| crystal | symmetry | functional | density of states within about 0.2 eV of the Fermi level [states/eV per atom] | shear modulus (Hill average) [GPa] | Young's modulus (Hill average) [GPa] | elastic constant C11 [GPa] | elastic constant C12 [GPa] | elastic constant C13 [GPa] |
|---|---|---|---|---|---|---|---|---|
| BaLa4 | I4/mmm | PBEsol | 1.544 | 15.20 | 36.68 | 48.47 | 0.04 | 13.54 |